Calculated properties

- SrF2 (111) surface, reaction Sr* + 2 F* + PMe3(g) → Sr vacancy + SrF2(PMe3)(g) at a top Sr atom (originally bonded to 7 F), 1.29 nm² surface cell: r²SCAN+rVV10 (remark: not checked against measurements) overall energy of reaction per atom etched 6.01 eV
- gas-phase ion-pair formation e⁻ + Mn(OH)(hfac) → Mn(hfac)⁺ + OH⁻ + e⁻, hfac: hexafluoroacetylacetonato: r²SCAN-D4//ωB97X-D3(BJ) (remark: not checked against measurements) minimum energy thermochemically required for the reaction at 0 K 9.79 eV
- monoclinic HfO2 (space group P21/c), Al on Hf's site next to Al on Hf's site, in its lowest form at each charge: hybrid DFT (HSE06) (remark: its two charges lie on unlike sites or axes; not checked against measurements) thermodynamic transition level ε(0/-2) relative to the valence band maximum at a hydrostatic volumetric strain of -1.5% 1.816 eV, thermodynamic transition level ε(0/-2) relative to the valence band maximum at a hydrostatic volumetric strain of +1.5% 1.768 eV, thermodynamic transition level ε(0/-2) relative to the valence band maximum under -2% biaxial strain in the (001) plane 1.961 eV, thermodynamic transition level ε(0/-2) relative to the valence band maximum under +2% biaxial strain in the (001) plane 1.685 eV, CTL (0/-2) referenced to the valence band edge at -1% strain, uniaxial loading along [100] 1.830 eV, CTL (0/-2) referenced to the valence band edge at +1% strain, uniaxial loading along [100] 1.733 eV
- reaction RuCl2(CO)3* + AlH3* → RuCl(CO)3* + AlH3Cl* on the Al/Ru-terminated RuAl(110) surface: harmonic transition-state theory on r²SCAN+rVV10//rev-vdW-DF2 (remark: the same calculation in rev-vdW-DF2 missed its lab check on barriers; a much lower path may exist; the path's real top is probably higher; only an estimate, as no saddle converged; the slab's lower magnetic state isn't used) log10 of the forward reaction rate per site in s⁻¹ at unit coverages and 200 °C -14.1, log10 of the forward reaction rate per site in s⁻¹ at unit coverages and 300 °C -9.3, log10 of the forward reaction rate per site in s⁻¹ at unit coverages and 400 °C -5.9, log10 kb (s⁻¹ per site, unit coverages) at 300 °C -13.6
- amorphous In-Ga-Zn oxide (In:Ga:Zn = 4:1:1), O atom (neighbours In at 2.07 Å (which has 6 O), In at 2.16 Å (6 O), In at 2.23 Å (6 O), In at 2.41 Å (6 O)), defect-free, quenched sample 7, 1 eV broadening, energy scale calibrated to ZnO's measured peak: r²SCAN with half a core hole (remark: not checked against measurements; a learned potential made the glass) O K-edge absorption cross section at the 1st of 2 peaks 0.97 Mb, σ_peak (O K-edge, 2nd of 2 peaks) 1.07 Mb
- low-cristobalite SiO2(101) (single-silanol coverage: 4.9 nm⁻²), those unreacted O-H bonds that were held in place (5 per cell) around the step O-H* + SiH3(NiPr2) → O-SiH3* + HNiPr2, cell area 1.6 nm²: finite-field PBEsol (remark: not checked against measurements; another conformer than in r2SCAN+rVV10; the product may have lower forms; each bond is taken as a local mode) sum of the infrared intensities of their stretching vibrations after the step, for light polarized along the surface normal 38 km/mol
- OsSi (space group Pm-3m), free-standing 0.81 nm diameter [100] nanowire, 12 atoms per repeat, as Os6Si6: DFT (r2SCAN) (remark: magnetic here, unlike the bulk, perhaps spuriously) average relaxation-induced bond strain with respect to the ideal as-cut geometry -1.9 %, largest center-to-center distance between atoms across the nanowire 7.0 Å
- zinc-blende GaAs (space group F-43m), Ga on As's site next to S on As's site, charge 0, spin 1/2, about C1 symmetry, nucleus: Ga with 1 Ga at 2.38 Å, 2 As at 2.47 to 2.49 Å and 1 S at 2.52 Å, 2.38 Å from the atom with the most spin: DD-PBE0 on HSE06 geometries (remark: sensitive to the k-mesh) net spin within the atom's Voronoi cell 0.015 electrons